We ran r2SCAN+rVV10 on Bi3InTe6 (C2/m) and found that its cell volume per atom is 36 A^3/atom.
When Ag2GaAlO4 (Pnnm) is calculated with r2SCAN, the E_f is -1.8 eV atom⁻¹.